Calculated properties

Zr2TaRe3 (R-3m), (01-15) surface
functional: r²SCAN
specific surface energy: 2.95 J m⁻²

Zr3Re2OsSi2B (Amm2), (010) surface
functional: r²SCAN
specific surface energy: 2.76 J m⁻²

NiCuZn2 (P4/mmm), (101) surface plane, non-spin-polarized
functional: r²SCAN
specific surface energy: 1.66 J m⁻²

Ru2AlSi (P4/mmm), (101) surface plane
functional: r²SCAN
specific surface energy: 2.62 J m⁻²